We ran r2SCAN-D4/SMD//B3LYP-D4 on the aqueous cleavage of the Si-N bond of SiF3-NHCH3 (a cluster model of SiCN) by acid hydrolysis with H3O⁺ (3 further explicit waters, etchant at 1 mol/L, associative path) (remark: this method missed its lab check; probably too high, as the hydronium must stay beside the bond) and found that its G(reactant complex) − G(separated reactants) at 25 °C is 34.3 kJ/mol, its Gibbs free energy of the first transition state (Si-O bond formation) relative to the separated reactants at 25 °C is 42.5 kJ/mol, its relative free energy ΔG of the adduct IM1 at 25 °C (separated reactants taken as zero) is -26.3 kJ/mol, its G(TS2) − G(separated reactants) for H transfer at 25 °C is -29.3 kJ/mol, its ΔG(separated reactants → adduct Int2) at 25 °C is -39.7 kJ/mol and its Gibbs free energy of TS3 (Si-N bond cleavage and H transfer) relative to the separated reactants at 25 °C is 12.2 kJ/mol. When the breaking of the Si-O bond in a cluster model of SiO2, SiF3-OSiH3, on reaction with F⁻ in the aqueous phase (1 further explicit water, etchant at 1 mol/L, associative path) is calculated with ωB97M-V/SMD//B3LYP-D4 (remark: this method missed its lab check; with so few waters the separated reactants lie too high, so the etchant seems too reactive), the G(reactant complex) − G(separated reactants) at 25 °C is 25.8 kJ/mol, the relative free energy ΔG of the adduct IM1 at 25 °C (separated reactants taken as zero) is -50.4 kJ/mol, the ΔG(TS2, Si–F formation + H transfer) vs. separated reactants at 25 °C is 14.5 kJ/mol, the ΔG(separated reactants → adduct Int2) at 25 °C is -62.2 kJ/mol, the ΔG(separated reactants → H-transfer TS3) at 25 °C is -0.5 kJ/mol and the ΔG(INT3, adduct) vs. separated reactants at 25 °C is -39.6 kJ/mol. We ran LC-ωPBE-D3(BJ)/SMD//B3LYP-D4 on the aqueous oxidation of the Si-H bond of SiH(GeH3)2-H (a SiGe cluster model) by H2O2 with NH3 (3 further explicit waters, etchant at 1 mol/L, its parts already together, multistep oxidation) (remark: this method missed its lab check) and found that its G(reactant complex) − G(separated reactants) at 25 °C is 25.2 kJ/mol, its G(TS1) − G(separated reactants) for Si–O bond formation with H transfer at 25 °C is 60.8 kJ/mol, its Gibbs free energy of the intermediate (adduct) relative to the separated reactants at 25 °C is 60.6 kJ/mol, its TS2 free energy at 25 °C referenced to infinitely separated reactants (H-O bond making, Si-H and O-O bond breaking) is 138.8 kJ/mol and its relative free energy of the product complex (PC) at 25 °C, with the sum of the isolated reactants set to zero is -386.4 kJ/mol. We ran ωB97M-V/C-PCM//B3LYP-D4 on the aqueous cleavage of the Si-N bond of SiF3-N(SiH3)2 (a cluster model of silicon nitride) by OH⁻ (2 further explicit waters, etchant at 1 mol/L, associative path) (remark: this method missed its lab check) and found that its G(reactant complex) − G(separated reactants) at 25 °C is 42.3 kJ/mol, its Gibbs free energy of the intermediate (adduct) relative to the separated reactants at 25 °C is -100.6 kJ/mol, its Gibbs free energy of TS2 (Si–N bond cleavage with 2 H transfers) relative to the separated reactants at 25 °C is -19.7 kJ/mol and its relative free energy of the product complex (PC) at 25 °C, with the sum of the isolated reactants set to zero is -116.3 kJ/mol. When the aqueous cleavage of the Ge-O bond of GeH2(GeH3)-OH (a cluster model of germanium) by acid hydrolysis with H3O⁺ (3 further explicit waters, etchant at 1 mol/L, associative path) is calculated with ωB97M-V/C-PCM//B3LYP-D4 (remark: this method missed its lab check), the G(reactant complex) − G(separated reactants) at 25 °C is 19.4 kJ/mol, the Gibbs free energy of the intermediate (adduct) relative to the separated reactants at 25 °C is 19.4 kJ/mol and the relative free energy of the product complex (PC) at 25 °C, with the sum of the isolated reactants set to zero is 24.2 kJ/mol. We ran ωB97M-V/C-PCM//B3LYP-D4 on the aqueous cleavage of the Ge-O bond of Ge(OH)F2-OSiH3 (a cluster model of SiGe's oxide) by HF with H3O⁺ (3 further explicit waters, etchant at 1 mol/L, its parts already together, associative path) (remark: this method missed its lab check) and found that its G(reactant complex) − G(separated reactants) at 25 °C is 36.6 kJ/mol, its relative free energy ΔG of the adduct IM1 at 25 °C (separated reactants taken as zero) is 27.6 kJ/mol, its ΔG(TS2, Ge–O formation + H transfer) vs. separated reactants at 25 °C is 31.7 kJ/mol, its ΔG(separated reactants → adduct Int2) at 25 °C is -0.8 kJ/mol, its ΔG(INT3, adduct) vs. separated reactants at 25 °C is 5.8 kJ/mol and its ΔG(isolated reactants → Ge–O cleavage TS4) at 25 °C is 34.8 kJ/mol. We ran ωB97M-V/C-PCM//B3LYP-D4 on the wet-etch step in which H3PO4 and H3O⁺ in water jointly break the Si-O bond of the SiO2 cluster model Si(OSiH3)(OH)F-OSiH3 (3 further explicit waters, etchant at 1 mol/L, its parts already together, associative path) (remark: this method missed its lab check) and found that its G(reactant complex) − G(separated reactants) at 25 °C is 49.0 kJ/mol, its Gibbs free energy of the first transition state (Si-O bond formation) relative to the separated reactants at 25 °C is 59.4 kJ/mol, its relative free energy ΔG of the adduct IM1 at 25 °C (separated reactants taken as zero) is 64.1 kJ/mol, its G(TS2) − G(separated reactants) for H transfer at 25 °C is 86.4 kJ/mol, its ΔG(separated reactants → adduct Int2) at 25 °C is 74.4 kJ/mol and its relative free energy of the product complex (PC) at 25 °C, with the sum of the isolated reactants set to zero is 52.0 kJ/mol. We ran ωB97M-V/SMD//B3LYP-D4 on peracetic acid/HF-mediated oxidation of the Ge-Ge bond of Ge(OH)3-GeH3 (cluster model for Ge) in water (3 further explicit waters, etchant at 1 mol/L, its parts already together, multistep oxidation) (remark: this method missed its lab check) and found that its G(reactant complex) − G(separated reactants) at 25 °C is 16.5 kJ/mol, its Gibbs free energy of the first transition state (Ge-F bond formation) relative to the separated reactants at 25 °C is 53.2 kJ/mol, its relative free energy ΔG of the adduct IM1 at 25 °C (separated reactants taken as zero) is 10.1 kJ/mol, its free energy at 25 °C of the second activated complex (3 hydrogen transfers) relative to the sum of the individual reactant free energies is 64.0 kJ/mol, its ΔG(separated reactants → adduct Int2) at 25 °C is 55.6 kJ/mol and its TS3 free energy referenced to the free reactants (Ge-O bond making, 25 °C) is 78.7 kJ/mol. When hydrolytic Si–Br bond cleavage by aqueous acid (H3O⁺) in the Si(SiH3)3–Br cluster model of halogen-etched Si (2 further explicit waters, etchant at 1 mol/L, associative path) is calculated with ωB97M-V/SMD//B3LYP-D4 (remark: this method missed its lab check; probably too high, as the hydronium must stay beside the bond), the G(reactant complex) − G(separated reactants) at 25 °C is 33.7 kJ/mol, the Gibbs free energy of the intermediate (adduct) relative to the separated reactants at 25 °C is 56.1 kJ/mol and the relative free energy of the product complex (PC) at 25 °C, with the sum of the isolated reactants set to zero is 70.0 kJ/mol. When aqueous-phase scission of the tungsten–oxygen bond in WO2(OH)-OWO2OH (a molecular model for WO3) by HF (6 further explicit waters, etchant at 1 mol/L, a path on which the metal first binds the new group) is calculated with PBE0-D3(BJ)/SMD//B3LYP-D4 (remark: this method missed its lab check; includes the metal's uptake of water; the metal may hold too few waters; forms with a further bridge, which can be much lower, were left out), the G(reactant complex) − G(separated reactants) at 25 °C is -38.2 kJ/mol, the G(TS1) − G(separated reactants) for W–F bond formation with H transfer at 25 °C is -19.8 kJ/mol, the ΔG for forming the first intermediate, with the bond unbroken and a new non-water ligand on the metal, from the separate reactants at 25 °C is -64.4 kJ/mol, the G(TS2) − G(separated reactants) for H transfer at 25 °C is -25.2 kJ/mol, the Gibbs free energy of the second intermediate (bond intact, new non-water ligand on the metal) relative to the separated reactants at 25 °C is -38.6 kJ/mol and the Gibbs energy ΔG of the W–O bond-breaking transition state TS3 at 25 °C referenced to infinitely separated reactants is -12.2 kJ/mol. We ran ωB97M-V/SMD//B3LYP-D4 on aqueous-phase scission of the zinc–selenium bond in Zn(OH)(H2O)2-SeH (a molecular model for ZnSe) by HCl (3 further explicit waters, etchant at 1 mol/L, its parts already together, a path on which the metal first binds the new group) (remark: this method missed its lab check; includes the metal's uptake of water; the metal may hold too few waters) and found that its G(reactant complex) − G(separated reactants) at 25 °C is -63.0 kJ/mol, its Gibbs free energy of the first transition state (Zn-Cl bond formation) relative to the separated reactants at 25 °C is -47.9 kJ/mol, its ΔG of the intermediate vs. separated reactants (bond intact, new ligand other than H2O on the metal, 25 °C) is -80.9 kJ/mol, its Gibbs energy of the Zn–Se cleavage transition state (TS2) at 25 °C measured from the reactants at infinite separation is -24.8 kJ/mol and its relative free energy of the product complex (PC) at 25 °C, with the sum of the isolated reactants set to zero is -42.2 kJ/mol. We ran r2SCAN-D4/SMD//B3LYP-D4 on aqueous-phase oxidation by the ClO⁻ anion of the Si–H bond in SiGe modeled as a SiH(GeH3)2–H cluster (3 further explicit waters, etchant at 1 mol/L, multistep oxidation) (remark: this method missed its lab check) and found that its G(reactant complex) − G(separated reactants) at 25 °C is 32.2 kJ/mol, its Gibbs free energy of the first transition state (Si-O bond formation) relative to the separated reactants at 25 °C is 45.3 kJ/mol, its Gibbs free energy of the intermediate (adduct) relative to the separated reactants at 25 °C is 32.7 kJ/mol, its relative Gibbs free energy of transition state 2 vs. separated reactants, H–O bond forming, Si–H and O–Cl bonds breaking, at 25 °C is 46.0 kJ/mol and its relative free energy of the product complex (PC) at 25 °C, with the sum of the isolated reactants set to zero is -364.3 kJ/mol. We ran ωB97M-V/C-PCM//B3LYP-D4 on the aqueous cleavage of the B-O bond of B(OH)2-OSi(OH)3 (a cluster model of borosilicate glass) by F⁻ (2 further explicit waters, etchant at 1 mol/L, associative path) (remark: this method missed its lab check) and found that its G(reactant complex) − G(separated reactants) at 25 °C is -13.6 kJ/mol, its Gibbs free energy of the first transition state (B-F bond formation) relative to the separated reactants at 25 °C is 15.7 kJ/mol, its Gibbs free energy of the intermediate (adduct) relative to the separated reactants at 25 °C is -19.7 kJ/mol, its Gibbs energy of the B–O cleavage transition state (TS2) at 25 °C measured from the reactants at infinite separation is 57.8 kJ/mol and its relative free energy of the product complex (PC) at 25 °C, with the sum of the isolated reactants set to zero is -14.4 kJ/mol. When wet-chemical Si-H bond oxidation by aqueous H2O2 in a SiH(SiH3)2-H cluster representing silicon (4 further explicit waters, etchant at 1 mol/L, multistep oxidation) is calculated with PBE0-D3(BJ)/SMD//B3LYP-D4 (remark: this method missed its lab check), the G(reactant complex) − G(separated reactants) at 25 °C is 26.2 kJ/mol, the Gibbs free energy of the intermediate (adduct) relative to the separated reactants at 25 °C is 104.6 kJ/mol, the TS2 free energy at 25 °C referenced to infinitely separated reactants (H-O bond making, Si-H and O-O bond breaking) is 129.6 kJ/mol and the relative free energy of the product complex (PC) at 25 °C, with the sum of the isolated reactants set to zero is -383.2 kJ/mol. When aqueous F⁻ attack on the Si-H bond of Si(SiH3)F2-H, a cluster model of silicon, in the presence of NH4⁺ (3 further explicit waters, etchant at 1 mol/L, its parts already together, associative path) is calculated with ωB97M-V/C-PCM//B3LYP-D4 (remark: this method missed its lab check), the G(reactant complex) − G(separated reactants) at 25 °C is 23.2 kJ/mol, the Gibbs energy of the first transition state relative to the separated reactants (Si-F forms and Si-O forms, 25 °C) is 56.5 kJ/mol, the Gibbs free energy of the intermediate (adduct) relative to the separated reactants at 25 °C is 13.7 kJ/mol, the ΔG‡ of TS2 measured from the separated reactants at 25 °C (Si–H scission and 3 H transfers) is 73.7 kJ/mol and the relative free energy of the product complex (PC) at 25 °C, with the sum of the isolated reactants set to zero is -112.2 kJ/mol. When oxidation by aqueous HO2⁻ of the Ge–Ge bond in germanium modeled as a GeH2(GeH3)–GeH3 cluster (2 further explicit waters, etchant at 1 mol/L, one-step oxidation) is calculated with LC-ωPBE-D3(BJ)/SMD//B3LYP-D4 (remark: this method missed its lab check), the G(reactant complex) − G(separated reactants) at 25 °C is 27.1 kJ/mol, the Gibbs energy barrier ΔG‡ from separated reactants, Ge-Ge and O-O rupture with 2 Ge-O bonds formed and H transfer, 25 °C is 151.5 kJ/mol and the relative free energy of the product complex (PC) at 25 °C, with the sum of the isolated reactants set to zero is -315.2 kJ/mol. When the aqueous cleavage of the Zn-O bond of Zn(OH)(H2O)2-OIn(OH)2(H2O) (a cluster model of an oxide of In, Ga, Zn or Sn, such as IGZO or ITO) by H2O2 (keeping its O-O bond) (3 further explicit waters, etchant at 1 mol/L, a path on which the metal first binds the new group) is calculated with LC-ωPBE-D3(BJ)/SMD//B3LYP-D4 (remark: this method missed its lab check; includes the metal's uptake of water; the metal may hold too few waters; forms with a further bridge, which can be much lower, were left out), the G(reactant complex) − G(separated reactants) at 25 °C is -4.3 kJ/mol, the Gibbs free energy of the first transition state (Zn-O bond formation) relative to the separated reactants at 25 °C is 8.8 kJ/mol, the ΔG for forming the first intermediate, with the bond unbroken and a new non-water ligand on the metal, from the separate reactants at 25 °C is 1.0 kJ/mol, the G(TS2) − G(separated reactants) for H transfer at 25 °C is 8.0 kJ/mol, the Gibbs free energy of the second intermediate (bond intact, new non-water ligand on the metal) relative to the separated reactants at 25 °C is 0.9 kJ/mol and the Gibbs energy ΔG of the Zn–O bond-breaking transition state TS3 at 25 °C referenced to infinitely separated reactants is 29.4 kJ/mol. We ran ωB97M-V/C-PCM//B3LYP-D4 on H2PO4⁻ attack on SiF3-OH in aqueous solution with Si–O bond cleavage (3 further explicit waters, etchant at 1 mol/L, associative path) (remark: this method missed its lab check) and found that its G(reactant complex) − G(separated reactants) at 25 °C is -2.5 kJ/mol, its Gibbs free energy of the first transition state (Si-O bond formation) relative to the separated reactants at 25 °C is 5.5 kJ/mol, its relative free energy ΔG of the adduct IM1 at 25 °C (separated reactants taken as zero) is -23.5 kJ/mol, its ΔG(separated reactants → adduct Int2) at 25 °C is 5.0 kJ/mol, its Gibbs energy ΔG of the Si–O bond-breaking transition state TS3 at 25 °C referenced to infinitely separated reactants is 19.2 kJ/mol and its relative free energy of the product complex (PC) at 25 °C, with the sum of the isolated reactants set to zero is 13.6 kJ/mol. When aqueous-phase scission of the molybdenum–oxygen bond in MoO2(OH)-OMoO2OH (a molecular model for MoO3) by H2SO4 (3 further explicit waters, etchant at 1 mol/L, its parts already together, a path on which the metal first binds the new group) is calculated with r2SCAN-D4/SMD//B3LYP-D4 (remark: this method missed its lab check; includes the metal's uptake of water; the metal may hold too few waters; forms with a further bridge, which can be much lower, were left out), the G(reactant complex) − G(separated reactants) at 25 °C is -3.9 kJ/mol, the Gibbs free energy of the first transition state (Mo-O bond formation) relative to the separated reactants at 25 °C is 17.1 kJ/mol, the ΔG for forming the first intermediate, with the bond unbroken and a new non-water ligand on the metal, from the separate reactants at 25 °C is -2.9 kJ/mol, the G(TS2) − G(separated reactants) for H transfer at 25 °C is 17.7 kJ/mol, the Gibbs free energy of the second intermediate (bond intact, new non-water ligand on the metal) relative to the separated reactants at 25 °C is 15.8 kJ/mol and the Gibbs energy ΔG of the Mo–O bond-breaking transition state TS3 at 25 °C referenced to infinitely separated reactants is 37.1 kJ/mol. We ran PBE0-D3(BJ)/SMD//B3LYP-D4 on the aqueous cleavage of the Si-Si bond of Si(OH)3-SiH2F (a cluster model of silicon) by F⁻ (3 further explicit waters, etchant at 1 mol/L, associative path) (remark: this method missed its lab check) and found that its G(reactant complex) − G(separated reactants) at 25 °C is 7.9 kJ/mol, its Gibbs free energy of the first transition state (Si-F bond formation) relative to the separated reactants at 25 °C is 35.2 kJ/mol, its Gibbs free energy of the intermediate (adduct) relative to the separated reactants at 25 °C is 22.0 kJ/mol, its Gibbs energy ΔG of the second TS (silicon–silicon bond cleavage and hydrogen transfer) relative to the separate reactants at 25 °C is 51.8 kJ/mol and its relative free energy of the product complex (PC) at 25 °C, with the sum of the isolated reactants set to zero is -79.8 kJ/mol. When the aqueous cleavage of the Ge-O bond of GeH2(GeH3)-OH (a cluster model of germanium) by OH⁻ (3 further explicit waters, etchant at 1 mol/L, associative path) is calculated with LC-ωPBE-D3(BJ)/SMD//B3LYP-D4 (remark: this method missed its lab check), the G(reactant complex) − G(separated reactants) at 25 °C is 18.4 kJ/mol, the G(TS1) − G(separated reactants) for Ge–O bond formation with H transfer at 25 °C is 44.0 kJ/mol, the Gibbs free energy of the intermediate (adduct) relative to the separated reactants at 25 °C is 38.7 kJ/mol, the relative Gibbs energy of TS2 (Ge-O cleavage and H transfer, 25 °C, separated reactants = 0) is 45.2 kJ/mol and the relative free energy of the product complex (PC) at 25 °C, with the sum of the isolated reactants set to zero is 18.4 kJ/mol. We ran ωB97M-V/SMD//B3LYP-D4 on the aqueous oxidation of the In-N bond of InCl2(H2O)-NH2 (a cluster model of InN) by H2O2 (3 further explicit waters, etchant at 1 mol/L, multistep oxidation) (remark: this method missed its lab check; includes the metal's uptake of water; the metal may hold too few waters) and found that its G(reactant complex) − G(separated reactants) at 25 °C is -8.5 kJ/mol and its G(TS1) − G(separated reactants) for In–O bond formation with H transfer at 25 °C is 31.8 kJ/mol. When Sn-O bond breaking by H2O2(aq), without O-O scission, in SnO2 modeled as a Sn(OH)F2-OSn(OH)3 cluster (3 further explicit waters, etchant at 1 mol/L, a path on which the metal first binds the new group) is calculated with r2SCAN-D4/SMD//B3LYP-D4 (remark: this method missed its lab check; includes the metal's uptake of water; the metal may hold too few waters; forms with a further bridge, which can be much lower, were left out), the G(reactant complex) − G(separated reactants) at 25 °C is -131.9 kJ/mol, the Gibbs free energy of the first transition state (Sn-O bond formation) relative to the separated reactants at 25 °C is -106.0 kJ/mol, the ΔG of the intermediate vs. separated reactants (bond intact, new ligand other than H2O on the metal, 25 °C) is -148.3 kJ/mol and the relative free energy of the product complex (PC) at 25 °C, with the sum of the isolated reactants set to zero is -115.8 kJ/mol. When the aqueous oxidation of the Si-C bond of SiF3-CH2SiH3 (a cluster model of SiC or SiCO) by H2SO5 (3 further explicit waters, etchant at 1 mol/L, its parts already together, multistep oxidation) is calculated with PBE0-D3(BJ)/SMD//B3LYP-D4 (remark: this method missed its lab check), the G(reactant complex) − G(separated reactants) at 25 °C is 27.3 kJ/mol, the Gibbs free energy of the intermediate (adduct) relative to the separated reactants at 25 °C is 66.2 kJ/mol, the ΔG of TS2 relative to the separated reactants (C–O formation, Si–C and O–O cleavage, H transfer, 25 °C) is 125.6 kJ/mol and the relative free energy of the product complex (PC) at 25 °C, with the sum of the isolated reactants set to zero is -275.1 kJ/mol.